Simulation summary

amorphous Ta2O5 between TiN(001) electrodes, Ta atom (bonded to 6 O at 1.81 to 2.24 Å; 3.1 Å into the amorphous Ta2O5 from the electrode's outer plane) in a stack by PBEsol ΔSCF on r2SCAN geometries (remark: atoms' shifts narrowly missed their lab check; one small model of the interface; a final state screened by an electron from the metal, up to 1 eV under the poorly screened one; the oxide's binding energies are probably too high) -> offset of the solid's Fermi-referenced Ta 4f binding energy from the vacuum-referenced Ta 4f ionization energy of gaseous TaF5 -9.89 eV